Calculations on monoclinic MgMnGa₄Se₈ (C2) with r2SCAN+rVV10 (remark: without LO-TO splitting) yield a highest-frequency Γ mode without LO–TO splitting of 298 cm^-1.
With DFT (r2SCAN), we obtain for rhombohedral CaAl₂O(BO₃)₂ (R-3c) (remark: without LO-TO splitting) a highest-frequency Γ mode without LO–TO splitting of 1284 cm^-1.